Computed values

aqueous [HfCl2(OH)3(H2O)]⁻, octahedral, singlet / ωB97M-V/SMD//B3LYP-D4 with no outer waters / IAO net charge q(Hf) 1.51 e / average IAO charge per Cl ligand -0.61 e / mean q<sub>IAO</sub> per OH ligand -0.49 e / net IAO charge on the coordinated water molecule 0.17 e / IAO charge on the most positive H 0.438 e
hafnium ad-atom on a free-standing InSe sheet one layer thick / rev-vdW-DF2 (remark: the same atoms are lower as another defect; such values missed their lab check) / (1+/0) defect level above the top of the valence band 0.35 eV / (1+/0) defect level below the bottom of the conduction band 1.11 eV / (+1/0) charge transition level relative to the vacuum level -5.80 eV